compound, space group, system, method, remark, result
Ta(110) whose terrace holds 0.8 Cl atoms per nm², -, "etch step *TaCl + *Cl → TaCl2(g) (the Ta is an adatom, and takes Cl from the terrace), 1.23 nm² cell", rev-vdW-DF2//r²SCAN+rVV10, not checked against measurements; a higher saddle may lie on the way; its electronic state is in doubt, ΔE‡ 0.24 eV
F-43m CdTe containing 9.0×10²⁰ cm⁻³ of Sb_Te defects (6.25% of Te sites), -, "periodic array of neutral dopants, at the undoped r2SCAN+rVV10 lattice, no spin-orbit coupling", r2SCAN, the same calculation in HSE06 missed its lab check, calculated doping-induced band gap change between the host-like band edges -0.110 eV
H interstitial near the SiO₂–Si(111) interface, -, "0.1 Å into the amorphous SiO2 from interface 1, bonded to 2 Si at charge +1, bonded to 1 Si at charge -1", TASK, one site in one model; shallow levels aren't counted; its rebonding leaves an atom further out short of a bond, equilibrium charge state at EF = E_VBM of Si 1 e; q at EF = E_CBM of Si -1 e
OCH₃-terminated α-cristobalite SiO₂(101) (4.9 OCH₃/nm²), -, "C atom (in C6H6N; bonded to 2 C and N) of reacted aniline (split into C7H9N (with CH3 from the slab, with no bond to the surface) and H (on O)), coverage 0.61 per nm²", r²SCAN ΔSCF on r²SCAN+rVV10 geometries, "its lab check passed, but had no case like this; other products may be lower", "EB(C 1s) (adsorbate-free surface E_vac = 0, calibrated to one experimental line) 290.31 eV"
cobalt (Co), P6₃/mmc, "step running along the [0001] direction on the (101̄0) facet, unreconstructed, terrace ending in a close pair of planes, one layer high, from the vicinal (4-1-30) surface with terraces 8.6 Å wide, lowest-energy edge termination in PBEsol, whose least coordinated atom is Co with 7 neighbours, mean over the Co atoms with 11 neighbours within 2.92 Å", PBEsol, -, "displacement u⊥ from the bulk lattice site (normal to the vicinal plane, positive outwards) 0.04 angstrom; average bond length change relative to bulk -0.3 %; centre of gravity of the occupied d states referenced to the Fermi energy -2.20 eV; site-resolved magnetic moment 1.59 Bohr magnetons"
Si self-diffusion along the Σ5 (310)[001] symmetric tilt grain boundary in diamond-cubic Si, -, charge 0, DD-PBE0, not checked against measurements, "Arrhenius activation energy for diffusion along [001], including any point-defect formation term 3.24 eV; Arrhenius activation energy for diffusion along [13̄0], including any point-defect formation term 3.04 eV"
a-In-Zn-O (cation ratio In:Zn = 1:2), -, "O atom (bonded to 1 In and 3 Zn; 3.13 Å from the defect) at interstitial H (charge -1; as H on metal; nearest metals Zn at 1.9 Å, In at 1.9 Å, Zn at 1.9 Å, Zn at 3.2 Å and Zn at 3.2 Å)", r2SCAN, "such values missed their lab check; a learned potential made the glass; usually not the lowest form at this charge; includes a lasting rearrangement of the glass; the sign means little, as η is near 1", C_Q(¹⁷O) -2.75 MHz; quadrupolar asymmetry 0.91
(112̄0)-oriented α-AlF₃, -, "reaction Al(C2H5)2* + F* + C2H6(g) → Al(C2H5)3* + HF(g) at a top Al atom (originally bonded to 5 F), 1.39 nm² cell", r²SCAN+rVV10, not checked against measurements; a state may be metastable, reaction energy for uptake of the ligand 2.71 eV
2H-WS2, P63/mmc, "C on S's site next to Mo on W's site, 2H polytype, at the measured lattice, charge 0, atom: W with 1 C at 2.02 Å and 5 S at 2.41 to 2.43 Å, 2.0 Å from the defect", PBEsol ΔSCF on r²SCAN geometries, "such values missed their lab check, which had only other elements", W 4f core-level shift (CLS) referenced to the ideal bulk crystal -0.19 eV
gaseous SbCl3(OMe2), -, name: trichloro(dimethyl ether)antimony, binary-encounter-Bethe (BEB) theory on G0W0 levels//ωB97X-D3(BJ), not checked against measurements, electron-impact ionisation rate coefficient for Maxwellian electrons at kT = 2 eV 4.9e-16 m³/s; electron-impact ionisation rate coefficient for Maxwellian electrons at kT = 3 eV 4.4e-15 m³/s; electron-impact ionisation rate coefficient for Maxwellian electrons at kT = 5 eV 3.1e-14 m³/s; electron-impact ionisation rate coefficient for Maxwellian electrons at kT = 10 eV 1.6e-13 m³/s
zirconium nitride (ZrN), Fm3̄m, "Sb substituting for N (Sb_{N}), rich limits set by the pure elements or spontaneous vacancies, ignoring other compounds", PBEsol on r²SCAN geometries, not checked against measurements, "defect formation energy of dissolved Sb, Zr-rich chemical potentials, bulk Sb reference 6.05 eV; defect formation energy of dissolved Sb, N-rich chemical potentials, bulk Sb reference 9.02 eV"
Ru(dmpd)2 adsorbed on Ru(10-15) precovered with 5.9 O per nm², -, "1.69 nm² cell, dmpd: 2,4-dimethylpentadienyl", rev-vdW-DF2, "this method missed its lab check on clean surfaces; the layer rearranges into a higher form than its reference, and a lower one may exist; an adsorbed state may be short-lived; the search may have missed a lower arrangement of the layer; it binds differently on the clean surface", change in E_ads with respect to the pristine surface (positive = less strongly bound) 1.93 eV